## bilayer of H-WSTe (S-W-Te from the bottom) midway between AbA BaB and AbA CbC stacking, sites lettered from the bottom, anions in capitals
optB86b-vdW results
remark: not checked against measurements; rough, as the gap is nearly or fully closed; sensitive to the choice of valence shells
ΔE relative to AbA BaB stacking: 28.21 meV per unit cell
van der Waals gap (distance between facing atomic planes): 3.389 Å